First-principles data

With optB88-vdW, we obtain for Ba1 Ca1 N12 (Pm) a formation energy from the elements of -0.24 eV per atom.
With HSE, we obtain for Ge1 Nb1 Pd1 (P6̄m2) (remark: doubtful) an average band velocity magnitude at E_F of 3.994 10⁵ m/s.